DFT results

Within Boltzmann equation in r²SCAN, spinel Hf3N4 is found to have an off-diagonal share of the lattice thermal conductivity at 300 K from r2SCAN Boltzmann transport of 4.36 %, a max/min LTC anisotropy at 300 K (DFT-r2SCAN + BTE) of 1.00, a worst-direction phonon thermal conductivity kph at 300 K (Boltzmann transport, r2SCAN) of 12.19 W m⁻¹ K⁻¹, a ⟨Γ/ω⟩ (phonon BTE, r2SCAN, 300 K) of 1.84 % and an average lattice thermal conductivity at 300 K (r2SCAN) of 12.2 W m⁻¹ K⁻¹.
Within Boltzmann equation in r²SCAN, Y3GaO6 (space group Cmc21) is found to have an off-diagonal share of the lattice thermal conductivity at 300 K from r2SCAN Boltzmann transport of 7.78 %, a max/min LTC anisotropy at 300 K (DFT-r2SCAN + BTE) of 1.68, a worst-direction phonon thermal conductivity kph at 300 K (Boltzmann transport, r2SCAN) of 4.31 W m⁻¹ K⁻¹, a ⟨Γ/ω⟩ (phonon BTE, r2SCAN, 300 K) of 1.81 %, an isotropic average of the lattice thermal conductivity tensor at 300 K (Boltzmann transport, r2SCAN meta-GGA) of 5.70 W m⁻¹ K⁻¹ and a mean phonon thermal conductivity κph at 300 K and 20 nm grain size calculated with the r2SCAN functional of 2.39 W m⁻¹ K⁻¹.
LuAsO4 (space group I41/amd) was studied in Boltzmann equation in r²SCAN, where its off-diagonal share of the lattice thermal conductivity at 300 K from r2SCAN Boltzmann transport equals 2.99 %, its r2SCAN anisotropy ratio (max/min) of the lattice thermal conductivity κL at 300 K equals 1.28, its r2SCAN phonon thermal conductivity κph in the direction of poorest heat conduction at 300 K equals 9.74 W m⁻¹ K⁻¹, its r2SCAN average phonon linewidth-to-frequency ratio at 300 K equals 1.4 % and its isotropic average of the lattice thermal conductivity tensor at 300 K (Boltzmann transport, r2SCAN meta-GGA) equals 10.65 W m⁻¹ K⁻¹.
Within Boltzmann equation in r²SCAN, Cd3Ti2O7 (space group Cmc21) is found to have an off-diagonal share of the lattice thermal conductivity at 300 K from r2SCAN Boltzmann transport of 29.60 %, a r2SCAN anisotropy ratio (max/min) of the lattice thermal conductivity κL at 300 K of 1.06, a r2SCAN phonon thermal conductivity κph in the direction of poorest heat conduction at 300 K of 2.49 W m⁻¹ K⁻¹, a r2SCAN average phonon linewidth-to-frequency ratio at 300 K of 4.4 % and an isotropic average of the lattice thermal conductivity tensor at 300 K (Boltzmann transport, r2SCAN meta-GGA) of 2.56 W m⁻¹ K⁻¹.
Within Boltzmann equation in r²SCAN, CdZn4Se4S (space group Imm2) is found to have an off-diagonal share of the lattice thermal conductivity at 300 K from r2SCAN Boltzmann transport of 2.00 %, a max/min LTC anisotropy at 300 K (DFT-r2SCAN + BTE) of 1.34, a worst-direction phonon thermal conductivity kph at 300 K (Boltzmann transport, r2SCAN) of 8.23 W m⁻¹ K⁻¹, a r2SCAN average phonon linewidth-to-frequency ratio at 300 K of 1.2 % and an isotropic average of the lattice thermal conductivity tensor at 300 K (Boltzmann transport, r2SCAN meta-GGA) of 9.54 W m⁻¹ K⁻¹.
Within Boltzmann equation in r²SCAN+rVV10, CsLuZnTe3 (space group Cmcm) is found to have an off-diagonal share of the lattice thermal conductivity at 300 K from r2SCAN Boltzmann transport of 5.92 %, a max/min LTC anisotropy at 300 K (DFT-r2SCAN + BTE) of 4.03, a worst-direction phonon thermal conductivity kph at 300 K (Boltzmann transport, r2SCAN) of 0.50 W m⁻¹ K⁻¹, a ⟨Γ/ω⟩ (phonon BTE, r2SCAN, 300 K) of 2.06 % and an isotropic average of the lattice thermal conductivity tensor at 300 K (Boltzmann transport, r2SCAN meta-GGA) of 1.25 W m⁻¹ K⁻¹.
Within Boltzmann equation in r²SCAN, CaAlSiH (space group P3m1) is found to have an off-diagonal share of the lattice thermal conductivity at 300 K from r2SCAN Boltzmann transport of 1.00 %, a r2SCAN anisotropy ratio (max/min) of the lattice thermal conductivity κL at 300 K of 1.41, a r2SCAN phonon thermal conductivity κph in the direction of poorest heat conduction at 300 K of 6.58 W m⁻¹ K⁻¹, a r2SCAN average phonon linewidth-to-frequency ratio at 300 K of 1.1 % and an isotropic average of the lattice thermal conductivity tensor at 300 K (Boltzmann transport, r2SCAN meta-GGA) of 8.39 W m⁻¹ K⁻¹.
Within Boltzmann equation in r²SCAN, CaBi4O9 (space group P2/c) is found to have an off-diagonal share of the lattice thermal conductivity at 300 K from r2SCAN Boltzmann transport of 29.16 %, a max/min LTC anisotropy at 300 K (DFT-r2SCAN + BTE) of 1.35, a worst-direction phonon thermal conductivity kph at 300 K (Boltzmann transport, r2SCAN) of 1.38 W m⁻¹ K⁻¹, a ⟨Γ/ω⟩ (phonon BTE, r2SCAN, 300 K) of 4.33 % and an isotropic average of the lattice thermal conductivity tensor at 300 K (Boltzmann transport, r2SCAN meta-GGA) of 1.56 W m⁻¹ K⁻¹.
YHS (space group P-6m2) was studied in Boltzmann equation in r²SCAN, where its off-diagonal share of the lattice thermal conductivity at 300 K from r2SCAN Boltzmann transport equals 0.00 %, its max/min LTC anisotropy at 300 K (DFT-r2SCAN + BTE) equals 1.30, its worst-direction phonon thermal conductivity kph at 300 K (Boltzmann transport, r2SCAN) equals 23.96 W m⁻¹ K⁻¹, its ⟨Γ/ω⟩ (phonon BTE, r2SCAN, 300 K) equals 0.40 % and its average lattice thermal conductivity at 300 K (r2SCAN) equals 28.7 W m⁻¹ K⁻¹.
Mg2HgCdSe4 (space group I-42m) was studied in Boltzmann equation in r²SCAN+rVV10, where its off-diagonal share of the lattice thermal conductivity at 300 K from r2SCAN Boltzmann transport equals 5.77 %, its max/min LTC anisotropy at 300 K (DFT-r2SCAN + BTE) equals 1.78, its worst-direction phonon thermal conductivity kph at 300 K (Boltzmann transport, r2SCAN) equals 1.25 W m⁻¹ K⁻¹, its ⟨Γ/ω⟩ (phonon BTE, r2SCAN, 300 K) equals 2.54 %, its isotropic average of the lattice thermal conductivity tensor at 300 K (Boltzmann transport, r2SCAN meta-GGA) equals 1.90 W m⁻¹ K⁻¹ and its r²SCAN+rVV10 κl,avg at T = 300 K and grain size d = 20 nm equals 0.917 W m⁻¹ K⁻¹.
Within Boltzmann equation in r²SCAN, ilmenite CdTiO3 (space group R-3) is found to have an off-diagonal share of the lattice thermal conductivity at 300 K from r2SCAN Boltzmann transport of 6.77 %, a max/min LTC anisotropy at 300 K (DFT-r2SCAN + BTE) of 1.16, a worst-direction phonon thermal conductivity kph at 300 K (Boltzmann transport, r2SCAN) of 5.57 W m⁻¹ K⁻¹, a ⟨Γ/ω⟩ (phonon BTE, r2SCAN, 300 K) of 2.88 % and an average lattice thermal conductivity at 300 K (r2SCAN) of 6.17 W m⁻¹ K⁻¹.
Within Boltzmann equation in r²SCAN, Mg3ZnSe4 (space group P-43m) is found to have an off-diagonal share of the lattice thermal conductivity at 300 K from r2SCAN Boltzmann transport of 1.01 %, a max/min LTC anisotropy at 300 K (DFT-r2SCAN + BTE) of 1.00, a worst-direction phonon thermal conductivity kph at 300 K (Boltzmann transport, r2SCAN) of 16.24 W m⁻¹ K⁻¹, a ⟨Γ/ω⟩ (phonon BTE, r2SCAN, 300 K) of 0.77 % and an average lattice thermal conductivity at 300 K (r2SCAN) of 16.2 W m⁻¹ K⁻¹.
Within Boltzmann equation in r²SCAN+rVV10, La3CuSnSe7 (space group P63) is found to have an off-diagonal share of the lattice thermal conductivity at 300 K from r2SCAN Boltzmann transport of 13.37 %, a max/min LTC anisotropy at 300 K (DFT-r2SCAN + BTE) of 1.14, a worst-direction phonon thermal conductivity kph at 300 K (Boltzmann transport, r2SCAN) of 1.18 W m⁻¹ K⁻¹, a ⟨Γ/ω⟩ (phonon BTE, r2SCAN, 300 K) of 1.86 % and an isotropic average of the lattice thermal conductivity tensor at 300 K (Boltzmann transport, r2SCAN meta-GGA) of 1.23 W m⁻¹ K⁻¹.
Within Boltzmann equation in r²SCAN, orthorhombic Sr2Ge is found to have an off-diagonal share of the lattice thermal conductivity at 300 K from r2SCAN Boltzmann transport of 16.00 %, a max/min LTC anisotropy at 300 K (DFT-r2SCAN + BTE) of 1.08, a r2SCAN phonon thermal conductivity κph in the direction of poorest heat conduction at 300 K of 1.17 W m⁻¹ K⁻¹, a ⟨Γ/ω⟩ (phonon BTE, r2SCAN, 300 K) of 2.60 % and an isotropic average of the lattice thermal conductivity tensor at 300 K (Boltzmann transport, r2SCAN meta-GGA) of 1.22 W m⁻¹ K⁻¹.
Within Boltzmann equation in r²SCAN, Mg2ZnBN3 (space group P63/mmc) is found to have an off-diagonal share of the lattice thermal conductivity at 300 K from r2SCAN Boltzmann transport of 0.61 %, a max/min LTC anisotropy at 300 K (DFT-r2SCAN + BTE) of 2.22, a worst-direction phonon thermal conductivity kph at 300 K (Boltzmann transport, r2SCAN) of 17.55 W m⁻¹ K⁻¹, a ⟨Γ/ω⟩ (phonon BTE, r2SCAN, 300 K) of 0.57 % and an isotropic average of the lattice thermal conductivity tensor at 300 K (Boltzmann transport, r2SCAN meta-GGA) of 31.78 W m⁻¹ K⁻¹.
Within Boltzmann equation in r²SCAN, PtSnO4 (space group I41md) is found to have an off-diagonal share of the lattice thermal conductivity at 300 K from r2SCAN Boltzmann transport of 2.39 %, a max/min LTC anisotropy at 300 K (DFT-r2SCAN + BTE) of 1.49, a worst-direction phonon thermal conductivity kph at 300 K (Boltzmann transport, r2SCAN) of 16.66 W m⁻¹ K⁻¹, a ⟨Γ/ω⟩ (phonon BTE, r2SCAN, 300 K) of 0.85 % and an average lattice thermal conductivity at 300 K (r2SCAN) of 19.38 W m⁻¹ K⁻¹.
Within Boltzmann equation in r²SCAN, Ga2SiS (space group I-42d) is found to have an off-diagonal share of the lattice thermal conductivity at 300 K from r2SCAN Boltzmann transport of 1.65 %, a max/min LTC anisotropy at 300 K (DFT-r2SCAN + BTE) of 1.04, a worst-direction phonon thermal conductivity kph at 300 K (Boltzmann transport, r2SCAN) of 12.95 W m⁻¹ K⁻¹, a ⟨Γ/ω⟩ (phonon BTE, r2SCAN, 300 K) of 1.45 % and an isotropic average of the lattice thermal conductivity tensor at 300 K (Boltzmann transport, r2SCAN meta-GGA) of 13.10 W m⁻¹ K⁻¹.
Within Boltzmann equation in r²SCAN+rVV10, HfSe3 (space group P21/m) is found to have an off-diagonal share of the lattice thermal conductivity at 300 K from r2SCAN Boltzmann transport of 2.26 %, a max/min LTC anisotropy at 300 K (DFT-r2SCAN + BTE) of 9.35, a lowest directional κL at 300 K (r2SCAN+vdW) of 0.856 W m⁻¹ K⁻¹, an average frequency-normalised phonon broadening at 300 K from r2SCAN including dispersion interactions of 2.2 % and an isotropic average of the lattice thermal conductivity tensor at 300 K (Boltzmann transport, r2SCAN meta-GGA) of 4.43 W m⁻¹ K⁻¹.
Within Boltzmann equation in r²SCAN, Li2CdSiTe4 (space group I-42m) is found to have an off-diagonal share of the lattice thermal conductivity at 300 K from r2SCAN Boltzmann transport of 1.80 %, a max/min LTC anisotropy at 300 K (DFT-r2SCAN + BTE) of 1.67, a worst-direction phonon thermal conductivity kph at 300 K (Boltzmann transport, r2SCAN) of 2.45 W m⁻¹ K⁻¹, a ⟨Γ/ω⟩ (phonon BTE, r2SCAN, 300 K) of 1.38 % and an average lattice thermal conductivity at 300 K (r2SCAN) of 3.5 W m⁻¹ K⁻¹.
CeTh3O8 (space group R-3m) was studied in Boltzmann equation in r²SCAN, where its off-diagonal share of the lattice thermal conductivity at 300 K from r2SCAN Boltzmann transport equals 8.66 %, its max/min LTC anisotropy at 300 K (DFT-r2SCAN + BTE) equals 1.12, its worst-direction phonon thermal conductivity kph at 300 K (Boltzmann transport, r2SCAN) equals 9.32 W m⁻¹ K⁻¹, its ⟨Γ/ω⟩ (phonon BTE, r2SCAN, 300 K) equals 2.17 %, its isotropic average of the lattice thermal conductivity tensor at 300 K (Boltzmann transport, r2SCAN meta-GGA) equals 10.08 W m⁻¹ K⁻¹ and its mean phonon thermal conductivity κph at 300 K and 20 nm grain size calculated with the r2SCAN functional equals 5.19 W m⁻¹ K⁻¹.
Within Boltzmann equation in r²SCAN+rVV10, Mg4Se3S (space group R3m) is found to have an off-diagonal share of the lattice thermal conductivity at 300 K from r2SCAN Boltzmann transport of 1.03 %, a max/min LTC anisotropy at 300 K (DFT-r2SCAN + BTE) of 1.49, a worst-direction phonon thermal conductivity kph at 300 K (Boltzmann transport, r2SCAN) of 12.17 W m⁻¹ K⁻¹, a ⟨Γ/ω⟩ (phonon BTE, r2SCAN, 300 K) of 0.73 % and an isotropic average of the lattice thermal conductivity tensor at 300 K (Boltzmann transport, r2SCAN meta-GGA) of 16.15 W m⁻¹ K⁻¹.
Within Boltzmann equation in r²SCAN, BaNb2O3(PO4)2 (space group R-3c) is found to have an off-diagonal share of the lattice thermal conductivity at 300 K from r2SCAN Boltzmann transport of 32.17 %, a r2SCAN anisotropy ratio (max/min) of the lattice thermal conductivity κL at 300 K of 1.43, a r2SCAN phonon thermal conductivity κph in the direction of poorest heat conduction at 300 K of 1.19 W m⁻¹ K⁻¹, a r2SCAN average phonon linewidth-to-frequency ratio at 300 K of 3.7 % and an isotropic average of the lattice thermal conductivity tensor at 300 K (Boltzmann transport, r2SCAN meta-GGA) of 1.53 W m⁻¹ K⁻¹.
Within Boltzmann equation in r²SCAN, CuAlSeS (space group I212121) is found to have an off-diagonal share of the lattice thermal conductivity at 300 K from r2SCAN Boltzmann transport of 2.39 %, a max/min LTC anisotropy at 300 K (DFT-r2SCAN + BTE) of 1.04, a worst-direction phonon thermal conductivity kph at 300 K (Boltzmann transport, r2SCAN) of 5.00 W m⁻¹ K⁻¹, a ⟨Γ/ω⟩ (phonon BTE, r2SCAN, 300 K) of 2.73 % and an isotropic average of the lattice thermal conductivity tensor at 300 K (Boltzmann transport, r2SCAN meta-GGA) of 5.10 W m⁻¹ K⁻¹.
Within Boltzmann equation in r²SCAN+rVV10, LaIn3S6 (space group P21/m) is found to have an off-diagonal share of the lattice thermal conductivity at 300 K from r2SCAN Boltzmann transport of 18.28 %, a max/min LTC anisotropy at 300 K (DFT-r2SCAN + BTE) of 1.99, a worst-direction phonon thermal conductivity kph at 300 K (Boltzmann transport, r2SCAN) of 1.06 W m⁻¹ K⁻¹, a ⟨Γ/ω⟩ (phonon BTE, r2SCAN, 300 K) of 3.65 % and a direction-averaged lattice thermal conductivity κL at 300 K from dispersion-corrected r2SCAN of 1.55 W m⁻¹ K⁻¹.
Within Boltzmann equation in r²SCAN, LaOS (space group Cmce) is found to have an off-diagonal share of the lattice thermal conductivity at 300 K from r2SCAN Boltzmann transport of 4.37 %, a max/min LTC anisotropy at 300 K (DFT-r2SCAN + BTE) of 1.84, a r2SCAN phonon thermal conductivity κph in the direction of poorest heat conduction at 300 K of 3.84 W m⁻¹ K⁻¹, a ⟨Γ/ω⟩ (phonon BTE, r2SCAN, 300 K) of 2.03 % and an isotropic average of the lattice thermal conductivity tensor at 300 K (Boltzmann transport, r2SCAN meta-GGA) of 5.94 W m⁻¹ K⁻¹.
Within Boltzmann equation in r²SCAN+rVV10, CaGaAlSe4 (space group I-4) is found to have an off-diagonal share of the lattice thermal conductivity at 300 K from r2SCAN Boltzmann transport of 27.00 %, a max/min LTC anisotropy at 300 K (DFT-r2SCAN + BTE) of 1.83, a worst-direction phonon thermal conductivity kph at 300 K (Boltzmann transport, r2SCAN) of 0.46 W m⁻¹ K⁻¹, a ⟨Γ/ω⟩ (phonon BTE, r2SCAN, 300 K) of 7.80 % and a direction-averaged lattice thermal conductivity κL at 300 K from dispersion-corrected r2SCAN of 0.72 W m⁻¹ K⁻¹.
SnTaO3 (space group C2) was studied in Boltzmann equation in r²SCAN, where its off-diagonal share of the lattice thermal conductivity at 300 K from r2SCAN Boltzmann transport equals 7.00 % and its ⟨Γ/ω⟩ (phonon BTE, r2SCAN, 300 K) equals 2.90 %.
Within Boltzmann equation in r²SCAN, ZnRuO4 (space group P2/c) is found to have an off-diagonal share of the lattice thermal conductivity at 300 K from r2SCAN Boltzmann transport of 7.02 % and a ⟨Γ/ω⟩ (phonon BTE, r2SCAN, 300 K) of 2.53 %.
Within Boltzmann equation in r²SCAN, BaSiO3 (space group R-3m) is found to have an off-diagonal share of the lattice thermal conductivity at 300 K from r2SCAN Boltzmann transport of 15.28 %, a max/min LTC anisotropy at 300 K (DFT-r2SCAN + BTE) of 1.74, a worst-direction phonon thermal conductivity kph at 300 K (Boltzmann transport, r2SCAN) of 3.33 W m⁻¹ K⁻¹, a ⟨Γ/ω⟩ (phonon BTE, r2SCAN, 300 K) of 5.42 % and an average lattice thermal conductivity at 300 K (r2SCAN) of 4.16 W m⁻¹ K⁻¹.
CaV2O6 (space group C2/m) was studied in Boltzmann equation in r²SCAN+rVV10, where its off-diagonal share of the lattice thermal conductivity at 300 K from r2SCAN Boltzmann transport equals 13.30 %, its max/min LTC anisotropy at 300 K (DFT-r2SCAN + BTE) equals 3.40, its worst-direction phonon thermal conductivity kph at 300 K (Boltzmann transport, r2SCAN) equals 1.75 W m⁻¹ K⁻¹, its ⟨Γ/ω⟩ (phonon BTE, r2SCAN, 300 K) equals 4.47 % and its direction-averaged lattice thermal conductivity κL at 300 K from dispersion-corrected r2SCAN equals 3.59 W m⁻¹ K⁻¹.
CeHf3O8 (space group P1) was studied in Boltzmann equation in r²SCAN, where its off-diagonal share of the lattice thermal conductivity at 300 K from r2SCAN Boltzmann transport equals 9.30 %, its max/min LTC anisotropy at 300 K (DFT-r2SCAN + BTE) equals 1.23, its worst-direction phonon thermal conductivity kph at 300 K (Boltzmann transport, r2SCAN) equals 4.50 W m⁻¹ K⁻¹, its ⟨Γ/ω⟩ (phonon BTE, r2SCAN, 300 K) equals 2.48 % and its average lattice thermal conductivity at 300 K (r2SCAN) equals 5.05 W m⁻¹ K⁻¹.
Within Boltzmann equation in r²SCAN+rVV10, Hg2GeSe4 (space group I-4) is found to have an off-diagonal share of the lattice thermal conductivity at 300 K from r2SCAN Boltzmann transport of 6.58 %, a max/min LTC anisotropy at 300 K (DFT-r2SCAN + BTE) of 1.34, a worst-direction phonon thermal conductivity kph at 300 K (Boltzmann transport, r2SCAN) of 0.89 W m⁻¹ K⁻¹, a ⟨Γ/ω⟩ (phonon BTE, r2SCAN, 300 K) of 3.71 % and an isotropic average of the lattice thermal conductivity tensor at 300 K (Boltzmann transport, r2SCAN meta-GGA) of 1.09 W m⁻¹ K⁻¹.